Calculated properties

Formula & Symmetry & System & Method & Remark & Result \\
\hline
low-cristobalite SiO$_{2}$(101) (single-silanol coverage: 4.9 nm⁻²) & - & band of the Hf-O stretch of OH bonded to Hf (mixed with the motion of the slab's own bonds; the highest in wavenumber of 3 such; one mode per cell) at the reacting site before the step Hf-O-H* + GaMe3 → Hf-O-GaMe2* + CH4 (earlier: HfCl4 binds at O-H and loses Cl as HCl, then H2O replaces the grafted group's Cl with OH, releasing HCl (three times)), 1.6 nm² cell & GGA-PBEsol & such values missed their lab check in r2SCAN+rVV10; less sure, as it couples to atoms that were held & harmonic wavenumber 698 cm-1 \\
uncovered (0001) face of ruthenium & - & band of the antisymmetric N-C stretch of CH3 bonded to N (mixed with the rock of CH3 bonded to N; the lower in wavenumber of 2 such; one mode per cell) at the reacting site after the step Hf(NMe2)4 → Hf(NMe2)3* + NMe2*, 1.0 nm² cell & GGA-PBEsol & such values missed their lab check in r2SCAN+rVV10; the product may have lower forms & harmonic wavenumber 1007 cm-1 \\
zinc-blende GaAs & No. 216 & O-for-As substitution next to an O-for-As substitution, charge +2, C2v symmetry, local vibrational mode: the 3rd highest of 6, shared by the defect's O and O & HSE06 at r²SCAN's lattice & - & harmonic wavenumber (64-site cell, one k-point) 408 cm-1 \\
uncovered (100) face of copper & - & band of the skeletal bend at N bonded to two C and two Cu (mixed with the rock of CH3 bonded to N; symmetric Cu-N stretch of N bonded to two C and two Cu; one mode per cell) at the reacting site after the step SiMe3(NMe2) → SiMe3* + NMe2*, 1.0 nm² cell & GGA-PBEsol & such values missed their lab check in r2SCAN+rVV10; the product may have lower forms & harmonic wavenumber 468 cm-1 \\
otherwise H-covered Si(110) & - & band of the antisymmetric deformation of SiH3 bonded to Ge (mixed with the antisymmetric deformation of SiH3 bonded to Si; 2 modes per cell) at the reacting site after the step Si2H6(g) → SiH3* + SiH3* (at two bonded surface atoms (bare Si and bare Ge)), 1.3 nm² cell & GGA-PBEsol & the product may have lower forms & harmonic wavenumber (intensity-weighted mean) 886 cm-1 \\
wurtzite GaN & - & Fe-for-Ga substitution next to Be in an interstitial position, charge 0, Cs symmetry, local vibrational mode: the 4th highest of 4 found about its light atoms, in a phonon gap & r²SCAN & its lab check passed, but had no case like this & harmonic wavenumber 375 cm-1 \\
a-Al$_{2}$O$_{3}$ with 7.2 surface OH sites per nm² & - & band of the O-H stretch of OH bonded to two Al (the higher in wavenumber of 2 such; one mode per cell), 1.1 nm² cell & GGA-PBEsol & such values missed their lab check in r2SCAN+rVV10; one small patch, and a learned potential made the glass & harmonic wavenumber 3770 cm-1 \\
HfO2 & Pca21 & N on O's site next to Y on Hf's site, charge 0, at a 3-fold site of O, C1 symmetry, local vibrational mode: the only one & RPBE at r²SCAN's lattice & its lab check passed, but had no case like this; may lie within the host's longitudinal optical band & harmonic wavenumber 798 cm-1 \\
uncovered (111) face of iridium & - & band of the symmetric Ta-Cl stretch of Cl bonded to Ir and Ta (one mode per cell) at the reacting site after the step TaCl5 → TaCl4* + Cl*, 1.0 nm² cell & GGA-PBEsol & such values missed their lab check in r2SCAN+rVV10; the product may have lower forms & harmonic wavenumber 310 cm-1 \\
hexagonal La$_{2}$O$_{3}$ & No. 164 & Si-for-La substitution next to an Y-for-La substitution, charge +1, C1 but nearly Cs symmetry, local vibrational mode: the highest of 4, mainly a stretch of O-Si & RPBE at r²SCAN's lattice & its lab check passed, but had no case like this & harmonic wavenumber 848 cm-1 \\
4H-SiC & - & Si-on-C antisite defect next to a Si-on-C antisite defect, 4H polytype, charge +2, Cs symmetry, local vibrational mode: the 2nd highest of 3, mostly of atoms other than the defect's Si, in a phonon gap & PBEsol at r²SCAN's lattice & its lab check passed, but had no case like this & harmonic wavenumber 641 cm-1 \\
bixbyite In$_{2}$O$_{3}$ & No. 206 & Mo-for-In substitution next to a Si-for-In substitution, charge +2, C1 symmetry, local vibrational mode: the 3rd highest of 4 found about its light atoms & HSE06 at r²SCAN's lattice & its lab check passed, but had no case like this & harmonic wavenumber 746 cm-1 \\
amorphous Si3N4 with 4.3 NH2 and 4.3 NH per nm² & - & gain peak (mostly the rock of CH3 bonded to N) in the infrared difference spectrum (after less before, reacting groups only, field normal to the surface, 20 cm-1 line width) of the step N-H* + Hf(NMe2)4 → N-Hf(NMe2)3* + HNMe2, 1.2 nm² cell & r²SCAN+rVV10 & such values missed their lab check in r2SCAN+rVV10; one small patch, and a learned potential made the glass; the product may have lower forms & harmonic wavenumber 1269 cm-1 \\
diamond-cubic Ge & No. 227 & substitutional Al impurity next to a substitutional P impurity, at the measured lattice, charge 0, C3v symmetry, local vibrational mode: the 3rd highest of 3, 2-fold degenerate & r²SCAN & - & harmonic wavenumber 334 cm-1; harmonic wavenumber (64-site cell, one k-point) 336 cm-1 \\
cubic Y$_{2}$O$_{3}$ & - & F-for-O substitution next to a Si-for-Y substitution, charge 0, C1 symmetry, local vibrational mode: the 2nd highest of 3 & RPBE at r²SCAN's lattice & its lab check passed, but had no case like this & harmonic wavenumber 733 cm-1 \\
a-InGaZnO$_{4}$ with 6.9 surface OH sites per nm² & - & gain peak (mostly the O-H stretch of weakly hydrogen-bonded OH bonded to Ga) in the infrared difference spectrum (after less before, reacting groups only, field normal to the surface, 20 cm-1 line width) of the step O-HfCl3* + H2O → O-HfCl2(OH)* + HCl (earlier: HfCl4 binds at O-H and loses Cl as HCl), 1.2 nm² cell & r²SCAN+rVV10 & such values missed their lab check in r2SCAN+rVV10; one small patch, and a learned potential made the glass; other bonds also changed, which the equation doesn't show; the product may have lower forms & harmonic wavenumber 3697 cm-1 \\
uncovered (110) face of tungsten & - & band of the symmetric W-C stretch of C bonded to O and three W (one mode per cell) at the reacting site after the step Mo(CO)6 → Mo(CO)5* + CO*, 1.1 nm² cell & r²SCAN+rVV10 & such values missed their lab check in r2SCAN+rVV10; the product may have lower forms & harmonic wavenumber 562 cm-1 \\
h-BN & No. 194 & C-for-B substitution next to a N-on-B antisite defect, at the measured lattice, charge 0, C1 symmetry, local vibrational mode: the only one, mainly a stretch of N-C & RPBE & may lie within the host's longitudinal optical band & harmonic wavenumber 1573 cm-1 \\